Calculated properties

Formula	Space group	Case	Functional	Remark	Result
amorphous oxide of Ga and Zn in the atomic ratio 2:1	-	Ga atom (bonded to 4 O; 3.32 Å from the defect) at an O vacancy holding two H (charge 0; as two H on metals; the missing O was bonded to 2 Ga and 1 Zn; nearest metals Ga at 2.0 Å, Zn at 2.0 Å, Ga at 2.3 Å, Ga at 3.2 Å and Ga at 3.2 Å)	HSE06 on r²SCAN geometries	such values missed their lab check; a learned potential made the glass	quadrupole coupling C_Q of ⁷¹Ga -17.0 MHz
4H-silicon carbide	P6₃mc	Pt at an interstitial site, 4H polytype, charge +1, spin 1/2, about C1 symmetry, nucleus: Pt with 3 C at 1.93 to 2.18 Å and 4 Si at 2.14 to 2.53 Å, part of the defect, 1.93 Å from the atom with the most spin	HSE06 hybrid DFT	transition-metal guests' couplings missed their lab check; much of the isotropic part may be the PAW potential's error; the orbital term is left out, and may be large	isotropic ¹⁹⁵Pt hyperfine coupling a -413 MHz
NbAs	I41md	free-standing 0.68 nm thick (112) film, 6 atomic layers, unlike faces with the top one Nb-terminated, with 3.2 H atoms/nm² adsorbed in an ordered layer on the top face, 300 K, current along [1-10]	PBEsol on rescaled r²SCAN geometries	not checked against measurements; functionals differ widely on its moments	ballistic conductance per width 3.14 G₀/nm; ballistic conductance per cross-sectional area 0.361 ×10¹⁵ S/m²; ratio to the bulk's ballistic conductance per area 5.87; ratio to the bulk's conductivity (at the same constant relaxation time) 1.99; share of the ballistic conductance in the majority spin channel 59 %; ratio to the clean film's ballistic conductance (along the same crystal direction) 0.882
protonolysis reaction AlF₃ + CH₃C(O)OH → Al(CH₃C(O)O)F₂ + HF in the gas phase	-	-	transition-state theory with Eckart tunneling on ωB97M-V//ωB97X-D3(BJ)	this method missed its lab check on rates; in ωB97M-V at 300 °C it's limited by collisions, so only an upper bound; overstated, as the saddle lies below the reactants; the pair may be trapped as a complex	log10 of the reaction probability per collision (100 °C, high-pressure limit) 0.0; log10 of the reaction probability per collision (200 °C, high-pressure limit) 0.0; log10 of the reaction probability per collision (300 °C, high-pressure limit) -0.3; log10 of the reaction probability per collision (400 °C, high-pressure limit) -0.7
amorphous oxide of In and Zn in the atomic ratio 5:1	-	O atom (bonded to 4 In; 3.26 Å from the defect) at an O vacancy (charge 0; the missing O was bonded to 3 In; nearest metals In at 1.6 Å, In at 1.9 Å, In at 2.1 Å, In at 3.6 Å and In at 3.6 Å)	LAK on r²SCAN geometries	such values missed their lab check; a learned potential made the glass	quadrupole coupling C_Q of ¹⁷O 1.52 MHz
monoclinic (P21/c) ZrO₂ with S on 1.56% of the anion sites	-	fully relaxed Zr₃₂O₆₃S supercell	HSE06 on r²SCAN+rVV10 geometries	not checked against measurements	highest filled level relative to the polar Pca21 phase's (aligned at the anions) 0.00 eV; lowest empty level relative to the polar Pca21 phase's (aligned at the anions) -0.15 eV
amorphous oxide of In and Zn in the atomic ratio 2:1	-	O atom (of a hydroxyl; neighbours In at 2.19 Å (which has 6 O), In at 2.22 Å (6 O), In at 2.25 Å (6 O); H at 1.012 Å; 1.01 Å from the defect) at interstitial H (charge +1; as a hydroxyl; nearest metals In at 2.6 Å, In at 2.7 Å, In at 2.8 Å, In at 2.9 Å and In at 3.0 Å)	LAK on r²SCAN geometries	such values missed their lab check; a learned potential made the glass	quadrupole coupling C_Q of ¹⁷O -4.46 MHz; field-gradient asymmetry η 0.23
α-cristobalite SiO2(101) with 4.9 single silanols per nm²	-	band of the O-H stretch of OH bonded to Si (one mode per cell) at the reacting site after the step Si-O-H* + HfCl4 → Si-O-HfCl3* + HCl (earlier: SiCl4 binds at O-H and loses Cl as HCl, then H2O replaces the grafted group's Cl with OH, releasing HCl (three times)), 1.6 nm² cell	rev-vdW-DF2	such values missed their lab check in r2SCAN+rVV10; the product may have lower forms	harmonic wavenumber 3734 cm-1